{"formula": "Ag3SnTe3", "sg": "R-3", "xc": "hybrid DFT (HSE06)", "formation enthalpy [eV/atom]": -0.2}
{"formula": "YZrGa3", "sg": "Cmcm", "xc": "DFT (r2SCAN)", "formation enthalpy [eV/atom]": -0.7}
{"formula": "ScSb3Te6", "sg": "P21/m", "xc": "HSE06+D3", "formation enthalpy [eV/atom]": -0.4}
{"formula": "La7Ni3", "sg": "P63mc", "xc": "DFT (r2SCAN)", "formation enthalpy [eV/atom]": -0.2}